Computed values

* MnNb₂S₆, neutral vacant sulfur site (site 1 of 3) in a sheet, 27 atoms per supercell: sX-LDA (remark: not the ground state) M_tot per cell 11.58 μ_B, max. atomic spin moment ms 4.480 μ_B
* trigonal Fe₆Ga₂B (No. 157), neutral vacant gallium site, 27 atoms per supercell: GGA-PBEsol electronic DOS in a window of about ±0.4 eV centered on the Fermi energy 0.766 states/eV per atom, degree of spin polarisation around EF -32.26 %, max. atomic spin moment ms 2.469 μ_B